Crystal; Space group; Case; Theory; Remark; Result
wurtzite AlN; -; substitutional lithium impurity at the aluminum site paired with a substitutional sulfur impurity at the nitrogen site (Li(Al)–S(N)), charge +2, spin 3/2, about C3v symmetry, nucleus: Al with 4 N at 1.85 to 1.94 Å and 1 Li at 2.58 Å, 1.94 Å from the atom with the most spin, mean of 3 alike; r2SCAN on HSE06 geometries; the ground state is unsure; "²⁷Al quadrupolar coupling constant 8.07 MHz; spin-up minus spin-down electron count in the atom's Voronoi cell 0.003 electrons"
α-Al₂O₃; R3̄c; substitutional carbon impurity at the aluminum site paired with a substitutional calcium impurity at the aluminum site (C(Al)–Ca(Al)), charge +1, spin 1/2, about C1 symmetry, nucleus: Al with 6 O at 1.84 to 1.97 Å, 3.85 Å from the atom with the most spin; DD-PBE0 on HSE06 geometries; "a lower, rearranged state exists; the sign means little, as η is near 1"; ²⁷Al quadrupolar coupling constant 2.10 MHz